First-principles data

| formula | symmetry | functional | remark | result |
|---|---|---|---|---|
| rhombohedral In₇P₃As₄ | R3m, rhombohedral | PET-OMAD-S (machine-learned potential) | - | elastic tensor component C44 23.29 GPa; Hill-averaged Poisson ratio 0.296; Vickers hardness (empirical model) 4.106 GPa; speed of sound (longitudinal, polycrystalline) 4.230 km/s; transverse elastic wave velocity in the polycrystal 2.275 km/s; Debye temperature from elastic constants 252.0 K |
| trigonal Al₃GaIn₂Sb₆ | P31m, trigonal | SevenNet-l3i5 (machine-learned potential) | - | elastic tensor component C44 13.59 GPa; Hill-averaged Poisson ratio 0.328; Vickers hardness (empirical model) 2.437 GPa; speed of sound (longitudinal, polycrystalline) 3.625 km/s; transverse elastic wave velocity in the polycrystal 1.833 km/s; Debye temperature from elastic constants 192.7 K |
| hexagonal TaLiTe₂ | P6₃/mmc, hexagonal | PET-OMat-S (machine-learned potential) | - | elastic tensor component C44 41.02 GPa; Hill-averaged Poisson ratio 0.207; speed of sound (longitudinal, polycrystalline) 3.489 km/s; transverse elastic wave velocity in the polycrystal 2.122 km/s; Debye temperature from elastic constants 245.8 K |
| cubic Mo₃V | Fm3̄m, cubic | hybrid DFT (HSE06) | - | elastic tensor component C44 84.74 GPa; Hill-averaged Poisson ratio 0.319; speed of sound (longitudinal, polycrystalline) 6.656 km/s; transverse elastic wave velocity in the polycrystal 3.435 km/s; Debye temperature from elastic constants 466.8 K |
| tetragonal Al₂In₂AsSb₃ | P4̄m2, tetragonal | DFT (PBEsol) | - | elastic tensor component C44 31.49 GPa; Hill-averaged Poisson ratio 0.289; Vickers hardness (empirical model) 3.817 GPa; speed of sound (longitudinal, polycrystalline) 4.126 km/s; transverse elastic wave velocity in the polycrystal 2.248 km/s; Debye temperature from elastic constants 240.2 K |
| rhombohedral ZnPd₂Sr | R3̄m, rhombohedral | MACE-MPA-0 (machine-learned potential) | - | elastic tensor component C44 16.02 GPa; Hill-averaged Poisson ratio 0.295; speed of sound (longitudinal, polycrystalline) 3.497 km/s; transverse elastic wave velocity in the polycrystal 1.886 km/s; Debye temperature from elastic constants 222.6 K |
| trigonal Sn₂SiS₂Se₄ | P3m1, trigonal | PET-OMAD-S+D3(BJ) (machine-learned potential) | - | elastic tensor component C44 15.78 GPa; Hill-averaged Poisson ratio 0.276 |
| cubic SrTeF₆ | Fm3̄m, cubic | DFT (PBEsol) | - | elastic tensor component C44 4.97 GPa; Hill-averaged Poisson ratio 0.341 |
| trigonal PbGeSi₄ | P3m1, trigonal | PET-OMAD-S (machine-learned potential) | - | elastic tensor component C44 24.13 GPa; Hill-averaged Poisson ratio 0.307; speed of sound (longitudinal, polycrystalline) 4.737 km/s; transverse elastic wave velocity in the polycrystal 2.502 km/s; Debye temperature from elastic constants 291.6 K |
| cubic AlPdHfLi | F4̄3m, cubic | DFT (PBEsol) | - | elastic tensor component C44 104.1 GPa; Hill-averaged Poisson ratio 0.255; speed of sound (longitudinal, polycrystalline) 5.152 km/s; transverse elastic wave velocity in the polycrystal 2.955 km/s; Debye temperature from elastic constants 392.6 K |
| tetragonal GaYO₂S | P4mm, tetragonal | SevenNet-l3i5+D3(BJ) (machine-learned potential) | - | elastic tensor component C44 33.71 GPa; Hill-averaged Poisson ratio 0.286; speed of sound (longitudinal, polycrystalline) 5.852 km/s; transverse elastic wave velocity in the polycrystal 3.203 km/s; Debye temperature from elastic constants 428.2 K |
| CdHg6Se5Te2 | R3m | N12 | - | elastic tensor component C44 12.46 GPa; Hill-averaged Poisson ratio 0.348; speed of sound (longitudinal, polycrystalline) 2.878 km/s; transverse elastic wave velocity in the polycrystal 1.389 km/s; Debye temperature from elastic constants 147.8 K |
| rhombohedral Mo₃Zr₃N₄ | R32, rhombohedral | PET-OMAD-S (machine-learned potential) | - | elastic tensor component C44 117.5 GPa; Hill-averaged Poisson ratio 0.299; speed of sound (longitudinal, polycrystalline) 6.850 km/s; transverse elastic wave velocity in the polycrystal 3.670 km/s; Debye temperature from elastic constants 526.9 K |
| cubic InPdRuCd | F4̄3m, cubic | hybrid DFT (HSE06) | - | elastic tensor component C44 91.98 GPa; Hill-averaged Poisson ratio 0.308; speed of sound (longitudinal, polycrystalline) 4.713 km/s; transverse elastic wave velocity in the polycrystal 2.483 km/s; Debye temperature from elastic constants 324.0 K |
| tetragonal AuZn₂Y₂Ca | I4mm, tetragonal | MACE-MPA-0 (machine-learned potential) | - | elastic tensor component C44 29.74 GPa; Hill-averaged Poisson ratio 0.263; speed of sound (longitudinal, polycrystalline) 3.660 km/s; transverse elastic wave velocity in the polycrystal 2.077 km/s; Debye temperature from elastic constants 239.5 K |
| rhombohedral WNa₃O₃F₃ | R3, rhombohedral | PET-OMat-S+D3(BJ) (machine-learned potential) | - | elastic tensor component C44 27.57 GPa; Hill-averaged Poisson ratio 0.282; speed of sound (longitudinal, polycrystalline) 4.399 km/s; transverse elastic wave velocity in the polycrystal 2.424 km/s; Debye temperature from elastic constants 337.4 K |
| rhombohedral KHBr₂ | R3̄m, rhombohedral | PET-OMat-S (machine-learned potential) | - | elastic tensor component C44 1.20 GPa; Hill-averaged Poisson ratio 0.411; speed of sound (longitudinal, polycrystalline) 2.330 km/s; transverse elastic wave velocity in the polycrystal 0.905 km/s; Debye temperature from elastic constants 90.80 K |
| SrCaO2 | R-3m | PET-OMat-S+D3(BJ) (machine-learned potential) | - | elastic tensor component C44 69.93 GPa; Hill-averaged Poisson ratio 0.233; speed of sound (longitudinal, polycrystalline) 6.574 km/s; transverse elastic wave velocity in the polycrystal 3.881 km/s; Debye temperature from elastic constants 514.3 K |
| tetragonal Ga₅IrY | P4/mmm, tetragonal | MACE-MPA-0 (machine-learned potential) | - | elastic tensor component C44 53.40 GPa; Hill-averaged Poisson ratio 0.259; speed of sound (longitudinal, polycrystalline) 4.334 km/s; transverse elastic wave velocity in the polycrystal 2.472 km/s; Debye temperature from elastic constants 307.7 K |
| rhombohedral Ga₂In₅N₃As₄ | R3m, rhombohedral | PET-OMAD-S (machine-learned potential) | - | elastic tensor component C44 22.94 GPa; Hill-averaged Poisson ratio 0.361; Vickers hardness (empirical model) 3.366 GPa; speed of sound (longitudinal, polycrystalline) 4.146 km/s; transverse elastic wave velocity in the polycrystal 1.931 km/s; Debye temperature from elastic constants 234.9 K |
| tetragonal Al₅CuLa | P4/mmm, tetragonal | PET-OMAD-S (machine-learned potential) | - | elastic tensor component C44 33.12 GPa; Hill-averaged Poisson ratio 0.290; speed of sound (longitudinal, polycrystalline) 5.386 km/s; transverse elastic wave velocity in the polycrystal 2.929 km/s; Debye temperature from elastic constants 367.0 K |
| rhombohedral Al₅P₃Sb₂ | R3m, rhombohedral | DFT (PBEsol) | - | elastic tensor component C44 31.04 GPa; Hill-averaged Poisson ratio 0.275; Vickers hardness (empirical model) 5.546 GPa; speed of sound (longitudinal, polycrystalline) 5.988 km/s; transverse elastic wave velocity in the polycrystal 3.334 km/s; Debye temperature from elastic constants 384.9 K |
| trigonal Al₄InBAs₆ | P3m1, trigonal | DFT (PBEsol) | - | elastic tensor component C44 33.91 GPa; Hill-averaged Poisson ratio 0.283; Vickers hardness (empirical model) 5.560 GPa; speed of sound (longitudinal, polycrystalline) 5.344 km/s; transverse elastic wave velocity in the polycrystal 2.939 km/s; Debye temperature from elastic constants 347.1 K |
| Y4Ti4Ga3Ge | I4mm | DFT (r2SCAN) | doubtful | elastic tensor component C44 52.83 GPa; Hill-averaged Poisson ratio 0.245; speed of sound (longitudinal, polycrystalline) 5.200 km/s; transverse elastic wave velocity in the polycrystal 3.024 km/s; Debye temperature from elastic constants 358.5 K |